Simulation summary

## Mg5Zn4(100) surface (space group I4/mmm, no. 139), 17.5 Å film
BEEF-vdW results
theoretical band gap Eg: 0.00 eV

## BrLiO2Po (space group P21/m, no. 11)
DFT (PBEsol) results
remark: without LO-TO splitting
highest optical phonon frequency at Γ: 707 cm⁻¹

## In2GaP2As (space group Cm), neutral In-on-Ga antisite (next to 3 As and 1 P), 36-atom cell
r2SCAN meta-GGA results
mean outward relaxation of the nearest neighbours around the defect: 0.142 Å
displacement d_max of the most displaced host atom: 0.150 Å

## lithium hexafluorozirconate (Li2ZrF6) (space group P-31m, no. 162), (11-20)-oriented surface, 10.0 Å film
HSE06 hybrid DFT results
specific surface energy: 0.68 J m⁻²

## Mg2N2Zn(100) surface (space group C2/m, no. 12), 9.3 Å film
BEEF-vdW results
ionisation energy: 4.79 eV

## AgAu2Pd3Sn6 (space group C2/m, no. 12)
DFT (PBEsol) results
E_form: -0.36 eV per atom

## Nb2WTiC4 (space group R3m), (11-20) surface, 7.7 Å film
r2SCAN+D3(BJ) results
remark: doubtful: it includes the strain energy of another functional's geometry
specific surface energy: 3.65 J m⁻²

## AlAs5BGa3(010) surface (space group Cm, no. 8), 3.9 Å film
r2SCAN+D3(BJ) results
specific surface energy: 0.70 J m⁻²

## rock-salt LaS (space group Fm-3m)
r2SCAN meta-GGA results
average DOS within approximately ±0.4 eV of the Fermi level: 0.496 states/eV per atom

## CdHg2STe2 (space group Imm2, no. 44)
HSE06 hybrid DFT results
theoretical smallest valence-to-conduction band gap at the same k-point: 0.320 eV

## PS4Sc5 (space group Immm, no. 71)
MS1 results
average DOS within approximately ±0.4 eV of the Fermi level: 0.458 states/eV per atom

## Bi2Mg6Rh(10-10) surface (space group P-62m, no. 189), 21.1 Å film
r2SCAN meta-GGA results
average DOS within approximately ±0.2 eV of the Fermi level: 0.223 states/eV per atom

## Ru2Co4Cu (space group P3m1)
DFT (PBEsol) results
bulk modulus B: 244 GPa

## Ba4Ga2O (space group P21/m, no. 11), Al_{Ga} defect (7-fold site), 1 in 8
r2SCAN+SOC results
average DOS within approximately ±0.4 eV of the Fermi level: 0.711 states/eV per atom

## indium(III) sulfide (In2S3) (space group Cmc21, no. 36), two-dimensional (2D) nanosheet, 2 layers
rVV10 results
cleavage energy: 0.37 J m⁻²

## AlPtZn2 (space group P63/mmc, no. 194)
vdW-DF-cx results
average DOS within approximately ±0.4 eV of the Fermi level: 0.219 states/eV per atom

## As2Ga4InSb3(100) surface (space group I-4m2, no. 119), 4.3 Å film
HSE06 hybrid DFT results
theoretical smallest valence-to-conduction band gap at the same k-point: 1.136 eV

## Cu4Se3Si2Te3 (space group P1, no. 1)
HSE06 hybrid DFT results
mixing enthalpy with respect to Cc Cu2SiSe3 and Cc Cu2SiTe3: 16.65 meV per atom

## Ge3Si5 (space group I-42m, no. 121), Ga_{Ge} defect (site 1 of 2), 1 in 12
DFT (PBEsol) results
theoretical largest spacing between adjacent energy levels near the Fermi level: 0.255 eV
theoretical gap between the highest occupied and lowest unoccupied levels: 0.000 eV

## gallium(III) phosphide (GaP)
DSH+SOC results
theoretical largest spacing between adjacent energy levels near the Fermi level: 2.321 eV
theoretical gap between the highest occupied and lowest unoccupied levels: 2.321 eV
measured: band gap 2.25 eV (p-type)

## CGeSi2(110) surface (space group Fmm2, no. 42), 9.7 Å film
HSE06 hybrid DFT results
remark: doubtful: it includes the strain energy of another functional's geometry
specific surface energy: 1.24 J m⁻²

## AlPb2Ti5 (space group I4/mcm, no. 140)
EAM (force field) results
remark: doubtful: it relaxed to a cell whose proportions differ from the given one's by over 8%
frequency of the lowest Γ-point optical mode (negative values denote imaginary frequencies): -62.01 cm⁻¹

## NbS4W (space group P1, no. 1), Va_{Nb}^{0} defect, 36-atom cell, from the pure elements
HSE06+D3(BJ) results
remark: doubtful: it includes the strain energy of another functional's geometry
formation energy E_f: 8.07 eV

## Co2Fe4NiPd (space group P4mm, no. 99), Ru_{Co} defect (13-fold site), 25% Ru
DFT (PBEsol) results
remark: doubtful
average DOS within approximately ±0.4 eV of the Fermi level: 1.161 states/eV per atom
degree of spin polarisation around EF: -12.54 %
total spin moment ms of the cell: 22.91 μB

## AlAuScZn(110) surface (space group F-43m, no. 216), 11.4 Å film
PET-MAD-S 1.6 (machine-learned potential) results
specific surface energy: 1.07 J m⁻²

## CCuNb2S2(11-20) surface (space group P3m1, no. 156), 8.3 Å film
r2SCAN meta-GGA results
average DOS within approximately ±0.2 eV of the Fermi level: 0.362 states/eV per atom

## Ca3Zn(100) surface (space group Pnma, no. 62), 11.8 Å film
DFT (PBEsol) results
specific surface energy: 0.64 J m⁻²

## CoNi2Zn(10-10) surface (space group R-3m, no. 166), 5.8 Å film
DFT-LDA results
theoretical band gap Eg: 0.00 eV

## CaIn9Sc2 (space group P4/mmm, no. 123), Sc_{i}^{0} defect, 24-atom cell, from the pure elements
r2SCAN+D3(BJ)-ATM results
formation energy E_f: 1.94 eV

## Cu2SmSn2 (space group P4/nmm, no. 129)
PET-OMat-S (machine-learned potential) results
average volume per atom: 21.0 Å³ per atom

## Zn3PbSe4 (space group Pm-3m)
DFT (PBEsol) results
remark: doubtful: the cell and its end members may not have kept one structure
mixing enthalpy with respect to Fm-3m PbSe and Fm-3m ZnSe: 117.6 meV per atom

## In2N4SSeTi8 (space group Imm2, no. 44)
DFT (PBEsol) results
average DOS within approximately ±0.4 eV of the Fermi level: 0.507 states/eV per atom
mixing enthalpy with respect to P-6m2 Ti4InN2S and P-6m2 Ti4InN2Se: 5.676 meV per atom